Calculated properties

When a free-standing (001) film of 6 cation layers cut from polar orthorhombic (Pca21) HfO2 (polar axis c, 1×2 cell, with 2 × (OH⁻ added on the positive face and H⁺ added on the negative face), doped with 1 Mg for Hf and 1 O vacancy per 52 Å² cell, dopants in the outermost cation layer at the polarization's negative face) is calculated with one-shot HSE06 on r²SCAN+rVV10 orbitals and geometries (remark: the same calculation in r2SCAN+rVV10 missed its lab check; the doped film is only metastable with the dopants in the middle), the segregation energy from the film's middle (negative if favorable) is -0.991 eV per Mg.